## Ba₃CdCo₂O₆ (#5), temperature: 500, grain: 50
Boltzmann equation in r2SCAN+U results
mean width of the phonons, as a share of their frequency, at 500 K by the Boltzmann equation in r2SCAN+U: 7.50 %
share of the lattice thermal conductivity that is tunnelling between modes at 500 K by the Boltzmann equation in r2SCAN+U: 34.00 %